PBEsol ΔSCF on r2SCAN+rVV10 geometries gives a surface W atom (bonded to 10 W, and to C and S of the adsorbate; level with the adsorbate-free surface's top heavy atom) beside reacted PhSH (split into C6H5S (on W) and H (on W)) on bare (110)-oriented tungsten surface (θ = 0.88 nm⁻²) (remark: its lab check passed, but had no case like this; other products may be lower) a BE(W 4f7/2) relative to the Fermi edge with single-line experimental calibration of 31.46 eV and a W 4f7/2 BE shift from the substrate signal of 0.07 eV.